Simulation summary

Task: estimate the optB88-vdW result for ilmenite cadmium metastannate (No. 148) (on the lattice of CaSnO3).
Answer: CBM effective mass 0.17 m₀

Q: What does DFT (PBE) give for tetragonal NiPtAg2Ru4 (No. 123) (remark: doubtful: it includes the strain energy of another functional's geometry)?
A: The formation energy from the elements is 0.65 eV per atom.

Task: estimate the AM05 result for orthorhombic CdZr2NiIn (No. 65) (remark: doubtful: it includes the strain energy of another functional's geometry).
Answer: formation energy from the elements -0.33 eV per atom

Q: What does GFN1-xTB (tight binding) give for orthorhombic Si7C (No. 38)?
A: The atomic volume is 19.1 A^3/atom.

Task: estimate the DFT (PBE) result for hexagonal MnCoGe (P63/mmc) (+1.6% biaxial strain in the (0001) plane).
Answer: atomic volume 12.6 A^3/atom

Task: estimate the DFT (r2SCAN) result for tetragonal Sr2AlTaO6 (strontium aluminum tantalate) (No. 123).
Answer: calculated band gap 1.42 eV

Task: estimate the MEAM (force field) result for AlN (Fm-3m) (-4.5% biaxial strain in the (110) plane, other dimensions held).
Answer: softest optical mode frequency at q = 0 (negative if unstable) 508.1 cm-1

Task: estimate the DFT (PBEsol) result for IrCoAl2 (P4/mmm).
Answer: electronic density of states near the Fermi level (within about 0.2 eV) 0.314 states/eV per atom, ⟨vF⟩ 3.927 10⁵ m/s, spin polarisation in the vicinity of the Fermi level 14.64 % and highest spin moment of any atom 0.245 μ_B